Computed values

quadruple perovskite calcium copper ruthenate was studied in r2SCAN, where its calcium electric field gradient (V_zz) equals 0.00 ×10²¹ V/m², its copper electric field gradient (V_zz) equals -6.51 ×10²¹ V/m², its EFG asymmetry parameter η at the Cu site equals 0.34, its unsigned quadrupole coupling constant (QCC) of Cu equals 34.6 MHz, its highest Cu NQR frequency equals 17.7 MHz and its ruthenium electric field gradient (V_zz) equals 0.60 ×10²¹ V/m². Within r²SCAN+U, orthorhombic RhCrZnO4 in Imma is found to have a 11 component of the elastic stiffness tensor in Voigt notation of 286 GPa, a 12 component of the elastic stiffness tensor in Voigt notation of 141 GPa, a 13 component of the elastic stiffness tensor in Voigt notation of 151 GPa, a 22 component of the elastic stiffness tensor in Voigt notation of 321 GPa, a 23 component of the elastic stiffness tensor in Voigt notation of 173 GPa and a 33 component of the elastic stiffness tensor in Voigt notation of 272 GPa.